Formula; System; Functional; Remark; Length of the C-H bond, charge 0 [Å]; C-H stretch harmonic vibrational frequency in the 0 charge state [1/cm]; Anharmonic ν(C-H), q = 0 [1/cm]; C-D stretch frequency in the harmonic approximation, charge state 0 [1/cm]; Anharmonic C-D LVM wavenumber, q = 0 [1/cm]
C on Si's site with added H near the interface of nitrided SiO2 on 4H-SiC(11-20); 6.8 Å into the 4H-SiC from interface 1; DFT (r2SCAN); "one site in one model; the passivant doesn't stay bonded at the defect; this method missed its lab check"; 1.100; 2774; 2472; 2037; 1878